Computed values

Calculations on the wet-etch reaction in which aqueous OH⁻ breaks the Si-Si bond of silicon modeled as a SiH2(SiH3)-SiH3 cluster (associative pathway, 6 additional explicit waters, etchant concentration 1 mol/L) with ωB97M-V/SMD//B3LYP-D4 (remark: this method missed its lab check) yield a Δ‡G at 25 °C (greatest increase from the reactants or any preceding local minimum) of 55.4 kJ mol⁻¹, a log10 of the Eyring rate constant per bond (s⁻¹) at 25 °C and 1 M etchant of 3.1 and a log10 of the bimolecular Eyring rate constant per bond (L mol⁻¹ s⁻¹, 25 °C, dilute limit) of 3.1.

Calculations on the gas-phase addition MoO2(C5H7O2)2 + H2O → MoO(C5H7O2)2(OH)2 (acac: acetylacetonate) with ωB97X-D3(BJ) yield a distance in the product between the formerly bonded H and O atoms of 1.91 Å.

Calculations on the transition state of the gas-phase ligand exchange Mo((CH3)3CN)2(N(CH3)2)2 + SiH2Cl2 → Mo((CH3)3CN)2(N(CH3)2)Cl + SiH2ClN(CH3)2 (via the spin-singlet route) with ωB97X-D3(BJ) yield a magnitude of the imaginary wavenumber of 128 cm^-1, a Mo–Cl bond length (additional bond between the reactants) of 3.20 Å, a Mo–Cl Mayer BO (additional inter-reactant bond) of 0.20 and a Hirshfeld fragment charge (first reactant) of 0.18 e.

Calculations on an O atom (bonded to 1 Ga and 2 Zn; 3.23 Å from the defect) at an O vacancy holding one H (charge -1; as H on metal; the missing O was bonded to 1 In, 1 Ga and 2 Zn; nearest metals Ga at 1.8 Å, Zn at 2.1 Å, In at 2.4 Å, Zn at 2.7 Å and Ga at 3.2 Å) in non-crystalline In–Ga–Zn oxide with [In]:[Ga]:[Zn] = 3:2:1 with r²SCAN (remark: such values missed their lab check; a learned potential made the glass; it may ionize in a larger cell; metals trap two of the electrons, and in HSE06 such forms are almost never as stable as charge +1; the sign means little, as η is near 1) yield a ¹⁷O quadrupole coupling C_Q (eQV_zz/h) of -3.97 MHz and a quadrupole asymmetry parameter η of 0.90.

With PBEsol with a finer k-mesh on r2SCAN+rVV10 geometries, we obtain for an MFM capacitor at V = 0 (film: Pca21 Hf0.5Zr0.5O2 (001), both electrodes: W (110)) (8 cation planes thick, ordered alloy, bcc W strained to fit the film, abrupt single-domain model, polarization counted from cubic fluorite, with Ru in place of the metal of the electrode's first plane at its top interface, at the top electrode) (remark: the same calculation in r2SCAN+rVV10 missed its lab check; an electrode reconstructed; includes any change in the interface's bonding) a change in electron Schottky barrier height on polarization reversal (P away from minus toward the electrode) of -0.50 eV.

Calculations on SiH3N(CH3)2 adsorbed on the Si-terminated TaSi2(10-12) surface precovered with 11.8 Si atoms/nm² (cell cross-section 1.53 nm^2) with RPBE//rev-vdW-DF2 (remark: the same calculation in rev-vdW-DF2 missed its lab check on clean surfaces) yield a binding energy to the surface (negative if bound) of -0.10 eV.

Calculations on an O atom (bonded to 2 In, 1 Ga and 1 Zn; 2.26 Å from the defect) at an O vacancy (charge +2; the missing O was bonded to 2 In, 1 Ga and 1 Zn; nearest metals Ga at 1.6 Å, Zn at 1.9 Å, In at 2.5 Å, In at 2.7 Å and In at 3.3 Å) in non-crystalline In–Ga–Zn oxide with [In]:[Ga]:[Zn] = 2:1:2 with r²SCAN (remark: such values missed their lab check; a learned potential made the glass; includes a lasting rearrangement of the glass; the sign means little, as η is near 1) yield a ¹⁷O quadrupole coupling C_Q (eQV_zz/h) of -3.46 MHz and a quadrupole asymmetry parameter η of 0.99.

With PBEsol + harmonic transition-state theory on rescaled r2SCAN geometries and vibrations, we obtain for C(i) diffusion in ruthenium dioxide (RuO2) (P42/mnm) (along the slowest direction, in the (001) plane) (remark: not checked against measurements; run without spin, though r2SCAN would give the crystal moments; one hop wasn't confirmed by a DFT saddle, so a barrier may be higher; most of the impurity would be trapped at vacancies, so a measured diffusivity would be lower) a log10 of the diffusion coefficient in m²/s at 100 °C of -22.5, a log10 of the diffusion coefficient in m²/s at 400 °C of -15.4, a log10 of the diffusion coefficient in m²/s at 800 °C of -12.2, a diffusion activation energy Q (from the slope of the Arrhenius plot at 400 °C) of 1.17 eV and a log₁₀[D₀/(m² s⁻¹)] at 400 °C of -6.7.